DFT results

Crystal, Symmetry, System, Theory, Remark, Result
tetragonal Al1 B4 N5, I4̄m2, -0.5% (100) biaxial strain, PET-MAD-S 1.6+D3(BJ) (machine-learned potential), -, E_strain 0.932 meV atom⁻¹; mean in-plane normal stress in the tension-positive convention -4.467 GPa
NaInO2, R-3m, -0.8% uniaxial strain along [1-100], MS-B86bl, -, E_strain 0.585 meV atom⁻¹; uniaxial stress (tension positive) -1.513 GPa
3R-GaSe, -, uniaxial strain ε = +1.6% along [11̄00], rev-vdW-DF2, -, E_strain 1.468 meV atom⁻¹; uniaxial stress (tension positive) 1.271 GPa
Fe2Ni7, P-62m, +2.4% biaxial strain in the (10-10) plane, PET-OMat-S (machine-learned potential), -, E_strain 11.73 meV atom⁻¹; mean in-plane normal stress in the tension-positive convention 6.705 GPa
rhombohedral ordered Hg₀.₄Zn₀.₆S, R3m, uniaxial strain ε = -1% along [11̄00], PET-OMAD-S (machine-learned potential), -, E_strain 0.404 meV atom⁻¹; uniaxial stress (tension positive) -0.614 GPa
Sr2PtAl, R3m, +1.2% biaxial strain in the (0001) plane, PET-OMat-S (machine-learned potential), -, E_strain 2.481 meV atom⁻¹; mean in-plane normal stress in the tension-positive convention 0.929 GPa
rhombohedral Mg1 Se5 Te2 Zn6, R3m, -0.8% (0001) biaxial strain, PET-OMAD-S (machine-learned potential), -, E_strain 1.041 meV atom⁻¹; mean in-plane normal stress in the tension-positive convention -0.858 GPa
trigonal ordered Zn₀.₅Hg₀.₅S₀.₂₅Se₀.₇₅, P3m1, +2.4% (0001) biaxial strain, DFT (LDA), -, E_strain 8.474 meV atom⁻¹; mean in-plane normal stress in the tension-positive convention 2.420 GPa
rhombohedral C1 Cd1 N2, R3̄m, -2.4% (0001) biaxial strain, DFT-r2SCAN, -, E_strain 7.168 meV atom⁻¹; mean in-plane normal stress in the tension-positive convention -3.440 GPa
cubic Cr1 Fe3 Te4, P4̄3m, -3% (001) biaxial strain, DFT-PBEsol, -, E_strain 4.090 meV atom⁻¹; mean in-plane normal stress in the tension-positive convention -1.119 GPa
cubic Co1 Mo1 Nb1 Ru1, F4̄3m, "under uniaxial strain of +2.4% in the [111] direction, other dimensions fixed", DFT-r2SCAN, doubtful, E_strain 8.929 meV atom⁻¹; uniaxial stress (tension positive) 7.964 GPa
monoclinic C6 Cr3 Ti2 W1, C2/m, uniaxial strain ε = -4.5% along [010], BEEF-vdW, doubtful, E_strain 21.19 meV atom⁻¹; uniaxial stress (tension positive) -16.87 GPa
orthorhombic Pd3 Pt3 Y2, Pmmm, +1% (001) biaxial strain, SevenNet-0 (machine-learned potential), -, E_strain 1.544 meV atom⁻¹; mean in-plane normal stress in the tension-positive convention 1.360 GPa
orthorhombic Ag1 F2, Immm, +1.5% (010) biaxial strain, r2SCAN+D3(BJ), doubtful, E_strain 2.372 meV atom⁻¹
orthorhombic S1 Sb4 Sc5, Immm, "under uniaxial strain of -2.4% in the [010] direction, other dimensions fixed", PET-MAD-S 1.6 (machine-learned potential), -, E_strain 7.465 meV atom⁻¹; uniaxial stress (tension positive) -4.332 GPa
LaNiO3, R-3c, -1.2% uniaxial strain along [1-100], SevenNet-0 (machine-learned potential), "doubtful: the cells may differ in a second way, such as a distortion that only some of them made, so their differences needn't come from the stated change", E_strain 0.695 meV atom⁻¹; uniaxial stress (tension positive) 1.544 GPa
orthorhombic Ag1 Al2 Li1 Se8 Sn2, Imm2, uniaxial strain ε = +1.5% along [001], r2SCAN+rVV10, -, E_strain 0.618 meV atom⁻¹; uniaxial stress (tension positive) 0.580 GPa
Ga3AlPAs3, Pmm2, -1.5% uniaxial strain along [100], GFN1-xTB (tight binding), -, E_strain 1.297 meV atom⁻¹; uniaxial stress (tension positive) -1.210 GPa
rhombohedral Co1 Fe1 Pt5, R3m, uniaxial strain ε = +0.5% along [0001], EAM (force field), -, E_strain 0.245 meV atom⁻¹; uniaxial stress (tension positive) 1.123 GPa
tetragonal ordered Cd₀.₈Zn₀.₂S, I4̄m2, -2.4% (001) biaxial strain, DFT (LDA), -, E_strain 5.174 meV atom⁻¹; mean in-plane normal stress in the tension-positive convention -1.484 GPa
hexagonal Al2 Ir1 Mg4 Pt1, P6̄m2, -1% (0001) biaxial strain, PET-OMAD-S (machine-learned potential), -, E_strain 2.446 meV atom⁻¹; mean in-plane normal stress in the tension-positive convention -2.256 GPa
α-cristobalite GeO2, P41212, +2% uniaxial strain along [100], DFT-r2SCAN, -, E_strain 0.483 meV atom⁻¹; uniaxial stress (tension positive) 0.905 GPa
hexagonal C1 Ta1, P6̄2m, -2% (101̄0) biaxial strain, MACE-MPA-0 (machine-learned potential), -, E_strain 10.12 meV atom⁻¹; mean in-plane normal stress in the tension-positive convention -6.684 GPa
UOsGa5, P4/mmm, +3% biaxial strain in the (100) plane, CHGNet 0.3.0 (machine-learned potential), -, E_strain 7.675 meV atom⁻¹; mean in-plane normal stress in the tension-positive convention 2.614 GPa
Ag3AuCd2O8, P-1, -1.2% biaxial strain in the (010) plane, PET-OMAD-S (machine-learned potential), -, E_strain 1.908 meV atom⁻¹; mean in-plane normal stress in the tension-positive convention -2.095 GPa
tetragonal CaTiO3, I4/mcm, "+1.5% uniaxial strain along [110], other dimensions held", r2SCAN+D3(BJ), -, E_strain 2.597 meV atom⁻¹; uniaxial stress (tension positive) 4.913 GPa
LuF3, Pm-3m, +1.2% uniaxial strain along [001], r2SCAN+D4, -, E_strain 1.456 meV atom⁻¹; uniaxial stress (tension positive) 2.680 GPa
rhombohedral Ir1 Mg3 O6, R3̄, -2% (0001) biaxial strain, MACE-MPA-0 (machine-learned potential), -, E_strain 5.644 meV atom⁻¹; mean in-plane normal stress in the tension-positive convention -4.075 GPa
hexagonal Ge3 Hf5, P6₃/mcm, -1.5% (0001) biaxial strain, PET-OMat-S (machine-learned potential), -, E_strain 8.917 meV atom⁻¹; mean in-plane normal stress in the tension-positive convention -5.143 GPa
monoclinic C4 Hf1 Ta1 V2, C2/m, uniaxial strain ε = +1.5% along [100], PET-MAD-S 1.6 (machine-learned potential), -, E_strain 2.293 meV atom⁻¹; uniaxial stress (tension positive) 4.732 GPa
antiperovskite Sr₃SnO, -, applied [110]–[001] shear of +4.5%, MACE-MPA-0+D3(BJ) (machine-learned potential), -, E_strain 7.413 meV atom⁻¹; shear stress τ 1.990 GPa
MgZn2InGaO6, Pm, "+1.5% biaxial strain in the (001) plane, other dimensions held", PET-OMat-S (machine-learned potential), -, E_strain 5.590 meV atom⁻¹; mean in-plane normal stress in the tension-positive convention 4.667 GPa